| Crystal | System | Theory | Remark | Weakening of adsorption relative to the clean surface (positive if weaker) [eV] |
|---|---|---|---|---|
| HCOOH adsorbed on the (110) face of molybdenum with an existing adlayer of 2.3 EtCp/nm² | in-plane cell area 1.75 nm² | RPBE//rev-vdW-DF2 | the same calculation in rev-vdW-DF2 missed its lab check on clean surfaces; the clean surface's cell may differ in width | 0.25 |
| Ir(MeCp)(chd) adsorbed on Ir(211) precovered with 1.6 (MeCp) per nm² | 1.82 nm² cell, chd: 1,3-cyclohexadiene | optB88-vdW//rev-vdW-DF2 | the same calculation in rev-vdW-DF2 missed its lab check on clean surfaces; an adsorbate's ring lies on the surface, and has nearly left its metal; an adsorbed state may be short-lived | 1.82 |